Simulation summary

formula, space group, case, theory, "r_min(B–Te), charge state q = +3 [Å]", "r_min(B–Te), charge state q = +1 [Å]"
rhombohedral antimony telluride, "R-3m, rhombohedral", boron at an interstitial site (B_i), DD-RSH-CAM, 2.28, 2.29